With r2SCAN+rVV10//rev-vdW-DF2, we obtain for the reaction AlClI3* → AlClI2* + I* on Al-terminated Al3Ta(110) (remark: this method puts whole depositions too far uphill; a bond is so stretched that an adsorbate may be little more than its pieces) an energy change of the surface reaction, each species adsorbed on its own of -0.84 eV. With r2SCAN + T-matrix and Boltzmann transport, we obtain for Mn on Ga's site in wurtzite GaN (P63mc) (neutral, 4 unpaired electrons, 1e20 defects/cm³) (remark: this method missed its lab check; leaves out scattering by the defect's spin or reorientation) a mode-averaged phonon scattering rate at 1 THz due solely to defect-induced mass disorder of 0.0020 ns⁻¹, a mode-averaged phonon scattering rate at 1.5 THz due solely to defect-induced mass disorder of 0.010 ns⁻¹, a mode-averaged phonon scattering rate at 2 THz due solely to defect-induced mass disorder of 0.034 ns⁻¹, a mode-averaged phonon scattering rate at 3 THz due solely to defect-induced mass disorder of 0.20 ns⁻¹, a mode-averaged phonon scattering rate at 4 THz due solely to defect-induced mass disorder of 0.96 ns⁻¹ and a mode-averaged phonon scattering rate at 6 THz due solely to defect-induced mass disorder of 7.0 ns⁻¹. Calculations on m-phase HfO2 with P21/c symmetry (stress-free) with PBEsol (remark: not checked against measurements) yield an energy above the polar orthorhombic phase (Pca2_1) of -60.8 meV per formula unit. Calculations on a Bi substitutional on Ga (BiGa) in α-Ga2O3 with HSE06 (remark: spin-orbit coupling matters here, and is left out; the host's gap may be too narrow) yield an ε(0/2+) − Ev of 2.40 eV and an Ec − ε(0/2+) of 2.24 eV. With RPBE on rescaled r2SCAN geometries, we obtain for a freestanding (100) thin film (t = 0.38 nm) of Rh (Fm-3m) (2 atomic layers) (remark: functionals differ widely on its moments) a density of states at the Fermi level of 2.01 states/(eV atom). With LAK + Landauer transport, we obtain for the Σ75 (7-51)[11-2] symmetric tilt grain boundary in CsCl-type IrAl (remark: the same calculation in r2SCAN missed its lab check on pure metals' clean boundaries; may not be converged) a RA of 8.78 fΩ m², a R̄ of 71.3 % and a Landauer–Büttiker conductance per unit area of 0.08119 ×10¹⁵ S/m². With HSE06 on r2SCAN geometries, we obtain for an O atom (bonded to 1 In, 1 Ga and 1 Zn; 3.59 Å from the defect) at an O vacancy holding two H (charge +2; as one H on metal and a hydroxyl; the missing O was bonded to 3 In and 1 Ga; nearest metals In at 2.1 Å, In at 2.2 Å, Ga at 2.3 Å, In at 2.4 Å and Ga at 3.4 Å) in non-crystalline InGaZnO4 (remark: such values missed their lab check; a learned potential made the glass) a ¹⁷O NMR quadrupolar coupling parameter C_Q of 5.02 MHz. Calculations on HfCl4 adsorbed on a full inhibitor layer of trimethoxy(propyl)silane (bound by Si(nPr)(OMe)3 + H* → SiC5H13O2* + CH4O; 2.0 per nm²) on amorphous TiO2 surface bearing 4.1 OH groups per nm² (1.46 nm² cell, gas at 10 Pa) with transition-state theory on ωB97M-V//r2SCAN+rVV10 (remark: not checked against measurements; it binds more strongly between the inhibitors; one patch of a glass that a learned potential made; with estimated vibrations) yield a log₁₀ of the equilibrium fractional surface coverage of the undissociated molecule at 250 °C, reactions excluded of 0.0. Calculations on the gas-phase ion-pair formation e⁻ + SiMe3(iPr) → SiMe3⁻ + iPr⁺ + e⁻ with r2SCAN-D4//ωB97X-D3(BJ) (remark: not checked against measurements) yield a thermochemical onset at 0 K of 9.96 eV. With RPBE, we obtain for substitutional H (H_Si) in the off-centre configuration in NiSi2 (Fm-3m) (remark: not checked against measurements; the real crystal may never be dilute in its defects) a relative formation energy of H (most stable site = 0) under extreme Ni-rich conditions, at which a native defect forms at no energy cost of 0.00 eV, a relative formation energy of H (most stable site = 0) under extreme Si-rich conditions, at which a native defect forms at no energy cost of 0.53 eV and a ΔEf relative to the most stable H site (midpoint chemical potentials) of 0.00 eV. Calculations on a Cl atom (bonded to Si, and to Ru of the surface; one of 2 alike) of intact adsorbed Si(nPr)Cl3 on bare Ru(0001) slab (coverage 0.99 per nm²) with r2SCAN on r2SCAN+rVV10 geometries (remark: at best metastable, as a reacted form is lower) yield a Bader atomic charge q(Cl) in the electronic ground state of -0.74 e, a Bader charge of Cl with the core hole (hole charge included) of -0.14 e and a change in adsorbate Bader electron population from the ground state to the core-hole state (overestimates electron transfer) of 0.47. With ωB97M-V//ωB97X-D3(BJ), we obtain for gaseous SnEt3 (name: triethyltin) a proportion of Sn 5p character in the extra electron's orbital in the optimised anion structure of 56 %, a proportion of Sn 5s character in the extra electron's orbital in the optimised anion structure of 20 %, a proportion of C 2p character in the extra electron's orbital in the optimised anion structure of 15 %, a proportion of H 1s character in the extra electron's orbital in the optimised anion structure of 5 % and a r_rms of the extra electron's orbital in the relaxed anion of 2.1 Å.